crystal & symmetry & method & result \\
\hline
Zn2Sn3O8 & C2/m & DFT (r2SCAN) & shortest Zn–O bond length 1.96 angstrom; shortest Sn–O bond length 2.03 angstrom \\
NaNp2Cl8 & P-1 & r2SCAN+rVV10 & shortest Np–Cl bond length 2.58 angstrom; shortest Na–Cl bond length 2.63 angstrom \\
V5SiB2 & I4/mcm & DFT (r2SCAN) & B–B nearest-neighbor distance 1.88 angstrom; shortest V–B bond length 2.22 angstrom; shortest V–Si bond length 2.45 angstrom \\
BaCaAu2In2 & P-3m1 & DFT (r2SCAN) & shortest Au–In bond length 2.81 angstrom; shortest Ca–Au bond length 3.21 angstrom; shortest Ba–In bond length 3.72 angstrom \\
CaTi4Se8 & R-3m & DFT (r2SCAN) & shortest Ti–Se bond length 2.56 angstrom; shortest Ca–Se bond length 2.89 angstrom \\
Ac2SeCl2 & R-3m & r2SCAN+rVV10 & shortest Ac–Cl bond length 3.05 angstrom; shortest Ac–Se bond length 3.07 angstrom \\
Rb3Ac3UTe8 & R-3m & r2SCAN+rVV10 & shortest U–Te bond length 3.11 angstrom; shortest Ac–Te bond length 3.32 angstrom; shortest Rb–Te bond length 3.65 angstrom \\
LiInUSe3 & P2_1/m & r2SCAN+rVV10 & shortest Li–Se bond length 2.53 angstrom; shortest U–Se bond length 2.74 angstrom; shortest In–Se bond length 3.19 angstrom \\